At the r2SCAN level, lanthanum nickel phosphide (La$_{2}$Ni$_{5}$P$_{5}$) (I4/mmm) shows a cell volume per atom of 16 Å³/atom.